Formula  Space group  System  Functional  Remark  Work function [eV]
Zr3GaN  Cmcm  (110) face, 12.9 Å film  HSE  -  3.28
Au3Ag7  C2/m  (110) surface, 7.8 Å film  HSE  -  4.14
TiRh2Al3  -  (110) thin film, about 8 Å thick (on the ordered crystal's own axes)  r²SCAN  -  4.53
BaPtAuBi2  -  (100) thin film, about 10 Å thick (on the ordered crystal's own axes), with As for the outermost Bi  GGA-PBEsol  -  3.72
CoNi2Te2  Ibam  (010) face, 10.4 Å film  LDA  -  4.43
FePdNi4  C2/m  (110) surface, 6.4 Å film  LDA  -  4.72
Zn2In2S5  -  2D sheet  r²SCAN  doubtful  7.23
CaBi  P63/mmc  (10-10) surface, 12.6 Å film  GGA-PBEsol  doubtful  2.85